formula, symmetry, case, theory, remark, "Huang Rhys factor (charge -1, from the geometry of charge -2)", "effective phonon energy (charge -1, along the -1/-2 configuration coordinate) [meV]", "Huang Rhys factor (charge -2, from the geometry of charge -1)", "effective phonon energy (charge -2, along the -1/-2 configuration coordinate) [meV]"
monoclinic HfO2, P21/c, "interstitial Ni, net spin 1 μB at charge -1 and 0 μB at charge -2", HISS, one charge is never the lowest (negative U); a lower electronic state was found; one vibration describes it poorly; such values missed their lab check, 58, 30, 54, 23